Computed values

F-43m LiZnN(110) on Pm-3m BaSnO3(110) | r2SCAN+rVV10 | work of separation: 2.08 J/m² | shortest distance across: 1.76 Å | interface dipole: -1.38 eV
ZnGa<sub>2</sub>O<sub>4</sub>(111)/hexagonal MoTe<sub>2</sub>(0001) stack | r2SCAN+rVV10 | work of separation: 0.760 J/m² | shortest distance across: 2.53 Å | interface dipole: 0.837 eV
MgBr<sub>2</sub>(0001)/GaAs(110) stack, fit 3 | r2SCAN+rVV10 | work of separation: 0.163 J/m² | shortest distance across: 3.59 Å | interface dipole: -0.0806 eV
InAs(110)/Ba<sub>4</sub>Ta<sub>2</sub>O<sub>9</sub>(10-10) stack | r2SCAN+rVV10 | work of separation: 0.642 J/m² | shortest distance across: 2.15 Å | interface dipole: 2.10 eV